First-principles data

Q: What does r2SCAN give for Mo3NiB3 [Cmcm]?
A: The resistivity rise at 300 K is 0.43 % per K, the resistivity at 77 K is 1.8 μΩ cm, the resistivity of 8nm wire along best of three axes at 300 K is 34 μΩ cm, the current weighted mean free path at 300 K is 6.8 nm, the Drude lifetime at 300 K is 14 fs and the electronic thermal conductivity by Wiedemann Franz at 300 K is 31 W/(m K).